Computed values

Compound & Space group & System & Method & Remark & net magnetization [μB per atom] \\
\hline
cubic La$_{2}$FeAlO$_{6}$ & Fm$\bar{3}$m & at a pressure of 2.5 GPa & GGA-PBEsol & - & 0.10 \\
trigonal MgCd$_{2}$CoO$_{4}$ & P3m1 & - & r2SCAN meta-GGA & not the ground state & 0.38 \\